Simulation summary

At the DFT-PBEsol level, LaZnAl in C2/m shows a bulk modulus K of 59 GPa.
According to DFT-HSE06, the (100) facet of tetragonal YGeS in I4/mmm (5.6 Å thick layer) has a theoretical band gap E$_{g}$ of 0.00 eV.
At the DFT-PBEsol level, monoclinic Pd$_{2}$In in C2/m shows a theoretical band gap E$_{g}$ of 0.00 eV.
According to DFT-HSE06, the (010) facet of monoclinic LaPbO$_{2}$Cl in P2$_{1}$/m (8.2 Å thick layer) has an avg. NN distance r$_{NN}$ of 2.395 angstrom, a separation of the film's two opposite outermost atomic planes of 6.381 angstrom and a separation of the closest pair of atoms of 2.216 angstrom.